First-principles data

formula & space group & theory & energy of formation [eV per atom] \\
\hline
CsKS & F-43m & PBEsol & -1.04 \\